Calculated properties

When VNiRuAl in F-43m is calculated with r²SCAN, the mean V Bader volume is 9.5 Å^3, the mean Ni Bader volume is 14.2 Å^3, the mean Ru Bader volume is 21.6 Å^3 and the mean Al Bader volume is 5.7 Å^3. We ran HSE06 on Pd3Te2 in P21/m and found that its computed electronic band gap is 0.0 eV.